Simulation summary

According to r2SCAN+D3(BJ)-ATM, an atomically thin sheet of ZrBrCl in P2₁/m (2L) has an E_vac − E_CBM of 4.03 eV.

According to PBEsol, a ZnGa₄Al₅(110) slab in P2/m (t_film = 6.1 Å) (remark: doubtful) has a DOS within ~0.2 eV of EF of 0.413 states/eV per atom.

At the PBEsol level, a B31 NiSi(001) slab (t_film = 8.3 Å) shows a DOS within ~0.2 eV of EF of 0.452 states/eV per atom.

According to HSE06, an atomically thin sheet of ZnBi₂F₁₂ has an E_vac − E_CBM of 7.48 eV.